Q: What does LAK give for a neutral V-on-Zr antisite in ZrV4W in F-43m (24-atom cell)?
A: The density of states within about 0.4 eV of the Fermi energy is 1.221 states/eV per atom.

Q: What does r2SCAN give for V_{Rh}^0 in LaRhGa6 in P4/mmm (32-atom cell)?
A: The density of states within about 0.4 eV of the Fermi energy is 0.319 states/eV per atom.

Task: estimate the vdW-DF2 result for antiperovskite tetramanganese nitride in Pm-3m.
Answer: density of states within about 0.4 eV of the Fermi energy 1.492 states/eV per atom, spin polarisation near the Fermi level 22.46 % and maximum site-projected spin moment 3.355 μB
In experiments on Mn4N (Pm-3m), the ordered moment is 0.9 μB (perovskite type, for Mn, Mn(f) site, antiparallel to Mn(e)).

Q: What does PBEsol give for Cu8SiGe in P4/m?
A: The density of states within about 0.4 eV of the Fermi energy is 0.263 states/eV per atom, the frequency of the highest optical mode at Γ in the computed cell is 283.3 cm-1 and the energy of mixing ΔE_mix (reference states: Cu4Ge and Cu4Si, both in space group C2/m) is 0.859 meV per atom.

Q: What does r2SCAN+rVV10+SOC give for S substituting for Se in Zr5Sb3Se in P63/mcm (1 in 4)?
A: The density of states within about 0.4 eV of the Fermi energy is 0.547 states/eV per atom.

Q: What does rev-vdW-DF2 give for Mo_{W} (site 2 of 2) in TaW3Se8 in P-6m2 (1 in 9)?
A: The density of states within about 0.4 eV of the Fermi energy is 0.234 states/eV per atom.

Task: estimate the PBEsol result for Co substituting for Ni in Mg2PdNi in P4/mmm (25% Co).
Answer: density of states within about 0.4 eV of the Fermi energy 0.438 states/eV per atom, spin polarisation near the Fermi level -4.61 %, total spin magnetic moment of the cell 0.231 μB and maximum site-projected spin moment 0.350 μB

Q: What does LDA give for Ge substituting for In (site 2 of 3) in Ag2In5 in I4/mmm (1 in 25)?
A: The density of states within about 0.4 eV of the Fermi energy is 0.388 states/eV per atom.